Simulation summary

r2SCAN run on cubic RaBaGaTaO₆(111) surface [F4̄3m] finished: surface formation energy = 1.22 J m-2
r2SCAN run on Y2ZnGa2O7 [Pnnm] (remark: without LO-TO splitting) finished: highest-frequency Γ mode without LO–TO splitting = 724 cm-1
r2SCAN run on Ca2Y2Hf4N7 [P3m1] finished: volume per atom = 14.0 Å³ per atom
r2SCAN run on FeSn(BO3)2 [R-3] finished: total magnetic moment per atom = 0.00 μB/atom
r2SCAN run on rhombohedral Nd₂Ni₂S(0001) surface [R3̄m] finished: surface formation energy = 1.16 J m-2
r²SCAN+rVV10 run on trigonal YIrW₃Se₁₂(0001) surface [P312] finished: ionization potential (semilocal DFT) = 5.69 eV, electron affinity χ from a semilocal functional = 4.76 eV
r2SCAN run on Cu5MoRe3Te16 [P-42m] finished: formation enthalpy = 0.06 eV atom⁻¹
r²SCANh run on triclinic Ca₁₆La₇BeSb₈O₄₈ [P1] finished: formation enthalpy = -2.79 eV atom⁻¹